{"compound": "chlorinated m-HfO₂(-111) (2.3 terminal Cl/nm², 6.9 bridging Cl/nm²)", "system": "reaction Cl* + Hf(NEtMe)4 → NEtMe* + HfCl(NEtMe)3 (Hf(NEtMe)4 = tetrakis(ethylmethylamido)hafnium), 1.31 nm² supercell", "method": "HSE06-D3(BJ)//r2SCAN+rVV10", "remark": "not checked against measurements; includes the strain of a crowded layer", "reaction energy with the products still adsorbed, referenced to the separated reactants [eV]": -0.96, "reaction energy including product desorption, relative to the separated reactants [eV]": 0.04, "product desorption energy [eV]": 0.99}